Simulation summary

bare Ru(0001) facet, reaction Ta(NMe2)5 → Ta(NMe2)4* + NMe2* (dissociative adsorption), 1.01 nm² cell by r2SCAN+rVV10 (remark: this method missed its lab check on barriers; crowded by its periodic images) → Ea (relative to the adsorbed state) 0.42 eV, transition-state energy relative to the separated reactants -1.96 eV, energetic span δE, max(Ej − Ei) with state j after state i 0.42 eV
reaction Ir(Cp)* → Ir* + (Cp)* on Ir(111) precovered with 5.8 O per nm², 1.03 nm² cell by rev-vdW-DF2 (remark: this method missed its lab check on clean surfaces' barriers; DFT didn't follow the whole path) → Ea from the adsorbed reactant 2.27 eV, reverse barrier referenced to the products adsorbed separately 1.95 eV, ΔETS relative to the clean surface (gas-phase reference for both) 1.35 eV
Hf in place of one Ta atom 4.2 Å below the Si-terminated TaSi2(10-12) surface by rev-vdW-DF2 (remark: this method missed its lab check on pure metals) → energy to replace one tantalum atom with hafnium using the elemental solids as reservoirs -0.03 eV
the aqueous equilibrium [MnCl2(H2O)4] ⇌ [MnCl2(OH)(H2O)2]⁻ + H2O + H⁺ by ωB97M-V/SMD//B3LYP-D4 with 12 explicit outer waters (remark: this method missed its lab check; the method's mean absolute error on like measurements is 1.6 log units) → dissociation constant (pKa, 25 °C) 13.4, standard-state reaction Gibbs free energy (25 °C) 76.6 kJ mol⁻¹
gaseous BF3(OMe2), name: (dimethyl ether)trifluoroboron by binary-encounter-Bethe (BEB) theory on Hartree-Fock orbitals with an ωB97M-V threshold (remark: not checked against measurements) → electron-impact ionization rate constant (Maxwellian EEDF, Te = 2 eV) 3.6e-17 m³/s, electron-impact ionization rate constant (Maxwellian EEDF, Te = 3 eV) 5.2e-16 m³/s, electron-impact ionization rate constant (Maxwellian EEDF, Te = 5 eV) 5.6e-15 m³/s, electron-impact ionization rate constant (Maxwellian EEDF, Te = 10 eV) 4.5e-14 m³/s
gas-phase reaction BH3(OMe2) → BH3 + Me2O by a collision-limit estimate on PBE0-D3(BJ) (remark: not checked against measurements) → upper bound on log10(k∞/s⁻¹) at 200 °C 8.2, upper bound on log10(k∞/s⁻¹) at 300 °C 9.8, upper bound on log10(k∞/s⁻¹) at 400 °C 10.9
gaseous GaO2, name: gallium dioxide by binary-encounter-Bethe (BEB) theory on Hartree-Fock orbitals with an ωB97M-V threshold (remark: not checked against measurements) → electron-impact ionization rate constant (Maxwellian EEDF, Te = 2 eV) 8.1e-17 m³/s, electron-impact ionization rate constant (Maxwellian EEDF, Te = 3 eV) 7.8e-16 m³/s, electron-impact ionization rate constant (Maxwellian EEDF, Te = 5 eV) 5.7e-15 m³/s, electron-impact ionization rate constant (Maxwellian EEDF, Te = 10 eV) 3.2e-14 m³/s
Sn-substituted ZrO2 with the tetragonal P42/nmc structure and an Sn cation fraction of 37.5%, stress-free, one quasi-random Zr20Sn12O64 cell by GGA-PBEsol (remark: the same calculation in r2SCAN+rVV10 missed its lab check; the monoclinic phase is strongly distorted) → energy above the monoclinic phase 45.6 meV per formula unit
cubic (zinc-blende) ZnS(110) with H2S adsorbed two-thirds molecularly and one-third dissociatively as SH and H, at one molecule per surface Zn site, band of the rock of SH2 bonded to Zn (mixed with the bend of SH bonded to Zn; the lower in wavenumber of 2 such; 3 modes per cell), 1.2 nm² cell by GGA-PBEsol (remark: not checked against measurements) → integrated IR absorption intensity per cell, polarised along the surface normal 1.8 km/mol
reaction Ti(N(CH3)2)Cl* → Ti(N(CH3)2)* + Cl* on Al-terminated γ-TiAl(110) by rev-vdW-DF2 (remark: this method puts whole depositions too far uphill) → ΔE_rxn (species adsorbed separately) 0.97 eV
IGZO (InGaZnO4) in P2/m, P_O, with its cations ordered, on the O site with 2 Ga + 2 Zn neighbours at a mean 2.03 Å, net spin 1 μB at charge 0 and 0 μB at charge -1, in a metastable form at charge -1 by r²SCAN (remark: one charge is never the lowest (negative U); such barriers missed their lab check, and real ones can be far lower) → classical e⁻ capture barrier (CCD curve crossing, q_initial = 0) 0.16 eV, ΔEb for e⁻ capture (Marcus), initial charge state 0 0.15 eV, classical barrier to hole trapping by the defect in charge state -1, from configuration-coordinate curves 0.30 eV, non-radiative hole-capture barrier by Marcus theory, starting from charge state -1 0.22 eV
Mo(110) with adsorbed SiHF by optB88-vdW//rev-vdW-DF2 (remark: the same calculation in rev-vdW-DF2 missed its lab check) → energy of formation from HF(g), SiH4(g) and H2(g) -2.85 eV
gaseous SnHMe2⁻, anion of: hydridodimethyltin by ωB97M-V//ωB97X-D3(BJ) → lowest-energy spin multiplicity 1
the reaction CCHC(O)CHC* → CCHCO* + CHC* on Rh(211) by optB88-vdW//rev-vdW-DF2 (remark: not checked against measurements) → ΔE_rxn (species adsorbed separately) -0.57 eV
a free-standing (0001) film of 3 cation layers cut from wurtzite (P63mc) ZnO, bare, faces named by its polarization as cut by r2SCAN+rVV10 (remark: not checked against measurements; the film left that phase as it relaxed, and what it became depends on the search) → interplanar spacing of cation planes 1 and 2, indexed from the surface the polarization points toward 2.378 Å, interplanar spacing of cation planes 2 and 3, indexed from the surface the polarization points toward 2.381 Å
niobium (Nb) in Im-3m, suspended (100)-oriented film, 0.66 nm in thickness,, 4 atomic layers by PBEsol on rescaled r2SCAN geometries (remark: not checked against measurements) → per-atom excess energy E_exc vs. bulk (0 K) 0.959 eV/atom, excess energy per unit nominal surface area at 0 K 2.85 J/m^2